Relaxed structures from a DFT study of N on O's site at the perfect basal screw dislocation in ZnO (P63mc)

They can include metastable forms and reference structures, such as a clean host or a free molecule. Learned potentials proposed many of the starting structures, and made any amorphous part.

The defect in the dipole's cell (NO287Zn288, net moment 1 μB), relaxed in r2SCAN:
576
Lattice="16.8602 -15.5683 1.6174 16.7856 15.5684 -1.618 0 0 12.941" pbc="T T T"
O 23.576 7.458 -0.68
Zn 10.484 8.083 -0.653
O 12.351 7.469 -0.467
Zn 21.719 8.1 -0.485
O 21.719 10.078 -0.47
Zn 12.348 10.688 -0.478
O 21.718 4.89 -0.385
Zn 12.36 5.494 -0.397
O 17.967 7.483 -0.388
Zn 16.097 8.1 -0.382
O 16.099 10.076 -0.386
Zn 17.966 10.699 -0.381
O 16.105 4.882 -0.304
Zn 17.972 5.508 -0.302
O 17.96 12.675 -0.302
Zn 16.09 13.293 -0.295
O 12.34 2.275 -0.186
Zn 21.701 2.92 -0.21
O 17.964 2.289 -0.138
Zn 16.097 2.91 -0.13
O 16.148 -0.302 0.126
Zn 18.015 0.323 0.116
O 21.823 -0.291 0.173
Zn 12.386 0.314 0.193
O 3.93 2.284 0.208
Zn 30.106 2.908 0.186
Zn 16.136 -2.275 0.294
O 12.389 -2.907 0.38
Zn 21.765 -2.274 0.392
O 10.541 -0.305 0.411
Zn 23.651 0.387 0.383
O 26.321 2.279 0.386
Zn 7.713 2.861 0.46
O 23.618 -2.896 0.614
Zn 10.531 -2.269 0.579
O 7.714 4.838 0.588
Zn 26.378 5.482 0.615
O 10.528 -5.5 0.675
Zn 23.622 -4.872 0.652
O 27.349 -5.507 0.943
Zn 24.515 8.092 0.939
Zn 6.795 -4.859 0.965
O 6.788 -2.879 1.009
Zn 27.344 -2.264 1.034
O 24.537 4.863 1.034
Zn 9.549 5.471 1.006
O 9.545 7.45 0.967
O 20.773 7.488 1.132
Zn 13.29 8.093 1.15
O 13.293 10.069 1.136
Zn 20.775 10.699 1.148
O 29.202 -2.906 1.239
Zn 4.925 -2.274 1.223
O 27.357 -0.295 1.216
Zn 24.55 2.896 1.172
O 13.302 4.873 1.22
Zn 20.775 5.514 1.231
O 15.16 7.477 1.235
Zn 18.904 8.105 1.23
O 18.906 10.081 1.236
Zn 15.158 10.694 1.233
Zn 6.781 0.349 1.29
O 9.487 2.242 1.253
O 18.911 4.888 1.316
Zn 15.166 5.502 1.313
O 15.154 12.669 1.321
Zn 18.9 13.295 1.317
O 4.936 -0.3 1.433
Zn 29.204 0.318 1.433
O 20.759 2.281 1.406
Zn 13.288 2.905 1.433
O 32.956 -0.303 1.489
Zn 1.178 0.322 1.495
O 15.154 2.285 1.487
Zn 18.9 2.915 1.48
O 15.185 -13.283 1.747
O 18.967 -0.3 1.733
Zn 15.199 0.317 1.74
Zn 18.932 -12.653 1.752
O 13.337 -0.308 1.813
Zn 20.83 0.331 1.78
O 29.168 2.278 1.811
Zn 4.876 2.914 1.827
O 18.945 -10.68 1.918
Zn 15.203 -10.064 1.922
O 15.197 -2.898 1.913
Zn 18.946 -2.274 1.914
O 13.338 -10.692 2.016
Zn 20.812 -10.058 2.002
O 15.198 -8.089 1.999
Zn 18.945 -7.462 2.004
O 18.948 -5.486 1.999
Zn 15.2 -4.872 2.002
O 20.815 -2.889 2.009
Zn 13.328 -2.279 1.995
O 24.619 -0.283 2.018
Zn 9.55 0.33 2.019
Zn 27.319 2.905 1.999
O 20.81 -8.084 2.102
Zn 13.33 -7.471 2.085
O 13.335 -5.497 2.099
Zn 20.818 -4.869 2.084
O 6.707 2.249 2.051
O 9.574 -2.892 2.201
Zn 24.566 -2.262 2.226
O 27.331 4.867 2.235
Zn 6.761 5.474 2.209
O 9.583 -8.108 2.271
Zn 24.553 -7.483 2.296
O 24.558 -5.503 2.275
Zn 9.587 -4.869 2.291
O 7.733 -5.496 2.582
Zn 26.411 -4.87 2.563
Zn 7.743 -2.251 2.633
O 10.506 4.852 2.624
Zn 23.581 5.489 2.648
O 23.574 7.466 2.557
Zn 10.484 8.086 2.582
O 26.399 -2.893 2.654
O 3.982 -2.892 2.838
O 23.534 2.25 2.799
O 21.715 4.889 2.849
Zn 12.36 5.495 2.838
O 12.35 7.47 2.768
O 17.967 7.484 2.847
Zn 21.716 8.104 2.751
O 16.099 10.076 2.849
O 21.718 10.082 2.765
Zn 12.352 10.685 2.757
Zn 30.144 -2.28 2.858
O 7.792 -0.278 2.865
Zn 26.379 0.333 2.855
Zn 10.484 2.892 2.872
O 16.105 4.882 2.931
Zn 17.97 5.509 2.933
Zn 16.096 8.101 2.853
Zn 17.967 10.7 2.854
O 17.961 12.675 2.933
Zn 16.09 13.292 2.941
O 30.155 -0.309 3.044
O 12.339 2.275 3.049
Zn 21.702 2.917 3.022
O 2.123 -0.3 3.11
Zn 3.988 0.334 3.058
Zn 32.016 0.317 3.111
O 17.961 2.287 3.097
Zn 16.095 2.909 3.105
Zn 18.012 0.32 3.347
O 17.994 -13.28 3.369
Zn 16.129 -12.658 3.363
O 16.144 -0.302 3.359
O 21.763 -0.299 3.413
Zn 12.386 0.315 3.427
O 3.93 2.285 3.442
Zn 30.115 2.91 3.426
O 16.141 -10.686 3.54
Zn 18.007 -10.059 3.535
O 18.005 -2.892 3.533
Zn 16.134 -2.275 3.529
O 21.752 -10.682 3.619
Zn 12.402 -10.067 3.636
O 18.005 -8.084 3.622
Zn 16.136 -7.466 3.616
O 16.14 -5.491 3.621
Zn 18.008 -4.868 3.615
O 12.389 -2.907 3.615
Zn 21.751 -2.275 3.63
O 10.541 -0.305 3.646
Zn 23.603 0.353 3.586
O 26.313 2.248 3.607
O 12.39 -8.092 3.704
Zn 21.757 -7.471 3.718
O 21.757 -5.492 3.704
Zn 12.392 -4.88 3.715
Zn 7.713 2.861 3.695
O 23.612 -2.883 3.85
Zn 10.532 -2.269 3.814
O 7.714 4.838 3.822
O 23.613 -8.115 3.915
Zn 10.524 -7.477 3.891
O 10.529 -5.499 3.912
Zn 23.619 -4.863 3.891
Zn 26.372 5.481 3.852
O 27.35 -5.504 4.179
Zn 6.795 -4.858 4.2
O 6.787 -2.878 4.244
Zn 9.548 5.472 4.241
O 9.545 7.451 4.201
Zn 24.515 8.095 4.177
Zn 27.353 -2.27 4.277
O 24.536 4.846 4.264
Zn 24.538 2.869 4.391
O 20.771 7.487 4.367
Zn 13.29 8.093 4.386
O 13.294 10.068 4.373
Zn 20.774 10.699 4.384
O 29.21 -2.909 4.475
Zn 4.924 -2.274 4.459
O 27.365 -0.305 4.458
Zn 6.78 0.349 4.525
O 9.487 2.242 4.488
O 13.302 4.874 4.455
Zn 15.166 5.502 4.549
Zn 20.773 5.513 4.466
O 15.16 7.477 4.471
Zn 18.904 8.105 4.466
O 18.906 10.081 4.472
Zn 15.159 10.694 4.469
O 20.755 2.287 4.639
O 18.908 4.889 4.551
O 15.155 12.669 4.558
Zn 18.899 13.295 4.554
O 4.935 -0.299 4.669
O 32.959 -0.303 4.727
Zn 1.181 0.321 4.731
Zn 29.21 0.317 4.667
O 15.154 2.285 4.722
Zn 13.288 2.906 4.669
Zn 18.895 2.917 4.715
O 15.192 -13.283 4.984
Zn 18.932 -12.653 4.987
O 13.337 -0.308 5.049
O 18.947 -0.301 4.972
Zn 15.199 0.316 4.976
Zn 20.808 0.336 5.02
O 29.163 2.278 5.043
O 15.197 -2.898 5.148
Zn 4.875 2.913 5.063
O 18.945 -10.68 5.153
Zn 15.206 -10.063 5.158
Zn 20.812 -10.058 5.237
O 15.199 -8.089 5.235
Zn 18.944 -7.464 5.239
O 18.946 -5.488 5.234
Zn 15.2 -4.873 5.237
O 20.806 -2.895 5.247
Zn 13.328 -2.278 5.23
Zn 18.941 -2.274 5.152
O 24.618 -0.28 5.222
Zn 27.309 2.896 5.224
O 13.341 -10.691 5.253
O 20.81 -8.084 5.336
Zn 13.331 -7.472 5.322
O 13.334 -5.497 5.334
Zn 20.815 -4.873 5.321
Zn 9.551 0.33 5.254
O 6.707 2.249 5.286
O 9.574 -2.89 5.436
Zn 6.761 5.471 5.444
O 9.581 -8.109 5.507
Zn 24.552 -7.482 5.532
O 24.556 -5.502 5.508
Zn 9.588 -4.867 5.527
Zn 24.565 -2.253 5.462
O 27.329 4.858 5.467
O 7.733 -5.494 5.818
Zn 26.409 -4.871 5.8
O 23.575 7.459 5.791
Zn 10.484 8.086 5.818
O 26.397 -2.894 5.89
Zn 7.742 -2.251 5.869
O 10.506 4.852 5.859
Zn 23.583 5.479 5.879
O 23.531 2.253 6.027
O 12.35 7.47 6.004
Zn 21.717 8.1 5.986
O 21.718 10.079 6
Zn 12.35 10.686 5.992
O 3.981 -2.892 6.074
Zn 30.146 -2.28 6.096
O 7.792 -0.278 6.101
Zn 26.369 0.328 6.084
Zn 10.484 2.891 6.107
O 21.715 4.89 6.084
Zn 12.36 5.495 6.074
O 17.966 7.484 6.083
Zn 16.096 8.101 6.089
O 16.097 10.077 6.086
Zn 17.966 10.7 6.09
O 16.104 4.882 6.166
Zn 17.969 5.51 6.169
O 17.959 12.675 6.17
Zn 16.088 13.292 6.179
O 2.121 -0.3 6.348
O 30.156 -0.308 6.282
Zn 3.986 0.333 6.295
Zn 32.017 0.318 6.347
O 12.34 2.275 6.285
O 17.96 2.289 6.334
Zn 16.093 2.91 6.341
Zn 21.699 2.918 6.255
O 17.997 -13.28 6.605
Zn 16.132 -12.657 6.601
O 16.139 -0.303 6.597
O 21.755 -0.301 6.64
Zn 18.006 0.322 6.589
Zn 12.388 0.314 6.663
O 3.93 2.284 6.678
Zn 30.112 2.91 6.658
O 16.142 -10.685 6.776
Zn 18.009 -10.059 6.771
O 18.003 -2.893 6.771
Zn 16.133 -2.275 6.766
Zn 23.596 0.353 6.79
O 26.311 2.245 6.838
O 21.751 -10.683 6.854
Zn 12.398 -10.069 6.87
O 12.388 -8.095 6.939
O 18.006 -8.085 6.858
Zn 16.137 -7.466 6.852
O 16.139 -5.491 6.857
O 21.756 -5.495 6.939
Zn 18.008 -4.869 6.852
O 12.39 -2.907 6.851
Zn 21.749 -2.275 6.863
O 10.542 -0.305 6.881
Zn 7.713 2.86 6.93
Zn 21.756 -7.473 6.953
Zn 12.392 -4.88 6.95
O 23.612 -8.118 7.149
Zn 10.523 -7.477 7.126
O 10.529 -5.499 7.147
Zn 23.618 -4.864 7.127
O 23.608 -2.886 7.08
Zn 10.532 -2.269 7.05
O 7.714 4.837 7.057
Zn 26.371 5.478 7.083
O 27.349 -5.505 7.414
Zn 6.794 -4.858 7.436
O 9.545 7.448 7.436
Zn 24.514 8.09 7.411
O 6.787 -2.879 7.48
Zn 27.349 -2.268 7.513
O 24.536 4.844 7.498
Zn 9.549 5.47 7.476
Zn 24.535 2.865 7.622
O 20.772 7.486 7.603
Zn 13.29 8.094 7.621
O 13.292 10.069 7.61
Zn 20.775 10.697 7.62
O 29.207 -2.908 7.71
Zn 4.924 -2.274 7.694
O 27.362 -0.303 7.691
O 9.487 2.241 7.723
O 13.302 4.873 7.691
Zn 20.775 5.512 7.702
O 15.159 7.478 7.706
Zn 18.905 8.104 7.701
O 18.906 10.081 7.707
Zn 15.156 10.695 7.705
Zn 6.78 0.349 7.76
O 18.909 4.89 7.786
Zn 15.166 5.502 7.785
O 15.148 12.671 7.794
Zn 18.9 13.294 7.789
O 4.936 -0.3 7.905
Zn 29.205 0.318 7.9
O 20.755 2.287 7.874
Zn 13.288 2.906 7.904
O 32.952 -0.303 7.968
Zn 1.175 0.32 7.969
O 15.155 2.286 7.96
Zn 18.897 2.917 7.951
O 15.19 -13.282 8.218
Zn 18.932 -12.654 8.225
O 18.95 -0.3 8.209
Zn 15.2 0.317 8.216
O 13.338 -0.308 8.286
Zn 20.814 0.335 8.253
O 29.162 2.279 8.275
Zn 4.876 2.912 8.299
O 18.944 -10.681 8.389
Zn 15.205 -10.064 8.393
O 15.197 -2.898 8.386
Zn 18.943 -2.273 8.387
O 24.614 -0.283 8.418
O 13.339 -10.691 8.488
Zn 20.811 -10.06 8.472
O 15.199 -8.089 8.471
Zn 18.944 -7.464 8.475
O 18.946 -5.488 8.47
Zn 15.2 -4.873 8.473
O 20.808 -2.895 8.484
Zn 13.328 -2.279 8.466
Zn 9.551 0.329 8.489
O 6.708 2.249 8.522
Zn 27.309 2.901 8.451
O 20.81 -8.087 8.571
Zn 13.331 -7.473 8.556
O 13.334 -5.498 8.57
Zn 20.817 -4.873 8.557
O 9.581 -8.111 8.741
O 24.556 -5.509 8.74
O 9.574 -2.892 8.672
Zn 24.557 -2.254 8.697
O 27.328 4.861 8.7
Zn 6.76 5.469 8.679
Zn 24.552 -7.487 8.765
Zn 9.587 -4.869 8.762
Zn 26.405 -4.872 9.034
O 23.576 7.453 9.027
O 7.733 -5.498 9.053
O 26.392 -2.895 9.123
Zn 7.743 -2.251 9.104
O 10.506 4.851 9.094
Zn 23.586 5.471 9.116
Zn 10.483 8.085 9.053
O 12.35 7.47 9.239
Zn 21.719 8.097 9.221
O 21.719 10.076 9.235
Zn 12.347 10.687 9.228
O 3.981 -2.894 9.309
Zn 30.138 -2.279 9.333
O 7.793 -0.278 9.336
Zn 26.357 0.343 9.303
O 23.535 2.251 9.258
Zn 10.484 2.89 9.342
O 21.716 4.887 9.319
Zn 12.36 5.495 9.308
O 17.966 7.484 9.318
Zn 16.097 8.101 9.324
O 16.098 10.077 9.32
Zn 17.966 10.699 9.325
O 16.105 4.882 9.402
Zn 17.971 5.509 9.405
O 17.959 12.675 9.404
Zn 16.089 13.292 9.412
O 30.135 -0.307 9.527
Zn 3.986 0.333 9.53
O 12.34 2.275 9.52
Zn 21.706 2.913 9.488
O 2.122 -0.301 9.582
Zn 32.003 0.315 9.586
O 17.964 2.288 9.571
Zn 16.097 2.909 9.577
O 17.993 -13.281 9.841
Zn 16.128 -12.659 9.838
O 16.147 -0.301 9.835
Zn 18.016 0.321 9.829
O 21.769 -0.298 9.867
Zn 12.387 0.314 9.899
O 3.93 2.284 9.914
Zn 30.105 2.906 9.896
O 16.141 -10.687 10.012
Zn 18.007 -10.059 10.007
O 18.006 -2.891 10.009
Zn 16.135 -2.275 10.001
Zn 23.628 0.335 10.025
O 21.751 -10.684 10.09
Zn 12.398 -10.069 10.105
O 18.006 -8.084 10.094
Zn 16.137 -7.466 10.088
O 16.141 -5.491 10.092
Zn 18.009 -4.867 10.087
O 12.389 -2.908 10.086
Zn 21.762 -2.275 10.094
O 10.541 -0.305 10.117
O 26.319 2.253 10.067
O 12.388 -8.095 10.174
Zn 21.756 -7.475 10.189
O 21.754 -5.499 10.175
Zn 12.391 -4.881 10.185
Zn 7.713 2.86 10.166
O 23.611 -2.905 10.315
Zn 10.532 -2.269 10.285
O 7.713 4.837 10.294
Zn 26.366 5.473 10.318
O 23.611 -8.121 10.384
Zn 10.522 -7.481 10.361
O 10.528 -5.502 10.382
Zn 23.62 -4.872 10.361
O 27.347 -5.506 10.649
Zn 24.514 8.092 10.644
Zn 6.795 -4.859 10.67
O 6.788 -2.879 10.714
O 24.535 4.828 10.737
Zn 9.549 5.468 10.712
O 9.546 7.447 10.672
Zn 27.334 -2.281 10.753
O 20.773 7.485 10.838
O 13.292 10.07 10.843
O 29.197 -2.906 10.948
Zn 4.925 -2.274 10.929
O 27.32 -0.309 10.935
Zn 24.534 2.841 10.861
O 13.302 4.873 10.926
Zn 20.777 5.511 10.936
O 15.159 7.478 10.941
Zn 13.29 8.094 10.856
Zn 18.905 8.104 10.936
O 18.907 10.08 10.941
Zn 15.157 10.694 10.939
Zn 20.776 10.697 10.854
Zn 6.78 0.349 10.996
O 9.487 2.242 10.959
O 18.911 4.887 11.022
Zn 15.166 5.503 11.019
O 15.15 12.669 11.028
Zn 18.9 13.295 11.023
O 4.936 -0.3 11.139
Zn 29.179 0.314 11.144
O 20.766 2.285 11.114
Zn 13.288 2.906 11.139
O 32.954 -0.303 11.198
Zn 1.176 0.321 11.202
O 15.154 2.286 11.194
Zn 18.905 2.914 11.186
O 18.973 -0.296 11.448
Zn 15.199 0.317 11.449
O 15.184 -13.284 11.454
Zn 18.931 -12.654 11.459
O 13.338 -0.308 11.52
Zn 20.842 0.331 11.487
O 29.153 2.274 11.513
Zn 4.876 2.913 11.534
O 18.944 -10.681 11.624
Zn 15.203 -10.065 11.628
O 15.197 -2.898 11.62
Zn 18.949 -2.271 11.622
O 13.338 -10.694 11.724
Zn 20.811 -10.06 11.708
O 15.199 -8.09 11.705
Zn 18.945 -7.462 11.71
O 18.949 -5.486 11.705
Zn 15.2 -4.872 11.708
O 20.817 -2.887 11.721
Zn 13.328 -2.279 11.701
N 24.629 -0.252 11.655
Zn 9.55 0.329 11.724
Zn 27.301 2.904 11.691
O 20.81 -8.087 11.808
Zn 13.331 -7.472 11.791
O 13.335 -5.497 11.805
Zn 20.819 -4.867 11.791
O 6.707 2.249 11.757
O 9.574 -2.892 11.907
Zn 24.551 -2.206 11.942
O 27.328 4.864 11.935
Zn 6.761 5.471 11.916
O 9.58 -8.115 11.976
Zn 24.551 -7.493 12.001
O 24.554 -5.517 11.978
Zn 9.587 -4.868 11.996
O 7.733 -5.497 12.287
Zn 26.402 -4.877 12.27
Zn 7.743 -2.251 12.339
O 10.506 4.851 12.33
Zn 23.587 5.478 12.345
O 26.382 -2.906 12.365
O 3.982 -2.894 12.543
O 23.537 2.258 12.533
Zn 30.142 -2.28 12.566
O 7.792 -0.278 12.571
Zn 26.333 0.356 12.581
Zn 10.484 2.891 12.578
O 30.144 -0.308 12.747
O 2.123 -0.301 12.816
Zn 3.987 0.333 12.764
Zn 32.008 0.317 12.816
O 17.993 -13.281 13.075
Zn 16.128 -12.658 13.071
O 16.141 -10.686 13.246
Zn 18.007 -10.058 13.241
O 18.006 -2.891 13.24
O 21.751 -10.683 13.325
Zn 12.398 -10.067 13.339
O 18.006 -8.083 13.328
Zn 16.137 -7.466 13.322
O 16.141 -5.491 13.327
Zn 18.009 -4.867 13.321
O 12.389 -8.093 13.409
Zn 21.757 -7.473 13.424
O 21.757 -5.494 13.409
Zn 12.391 -4.881 13.42
O 23.612 -8.118 13.623
Zn 10.522 -7.479 13.594
